Simulation summary

| Crystal | Space group | System | Functional | Remark | Defect formation energy [eV] |
|---|---|---|---|---|---|
| Cd3Zn2SSe4 | Cm | neutral Cd vacancy (next to 3 S and 1 Se), 30-atom cell, from the pure elements | PET-OMat-S (machine-learned potential) | - | 3.52 |
| strontium yttrium oxide SrYO | P1̄ | neutral vacancy on the O sublattice (VO) (site 1 of 2), 36-atom simulation cell, with respect to the elemental phases | DFT-HSE06 | doubtful: it includes the strain energy of another functional's geometry | 6.48 |
| intermetallic Pt₃Ag₄ | R3 | neutral N interstitial defect (Nᵢ), 28-atom supercell, Ag-rich conditions | DFT-PBEsol | - | 2.29 |
| Sc6PtSe2 | P-62m | neutral Se interstitial, 27-atom cell, from the pure elements | DFT-PBEsol | - | 0.17 |